Simulation summary

## VMo3(110) surface (space group No. 225), 4.4 Å thick
r²SCAN+SOC results
work function: 4.53 eV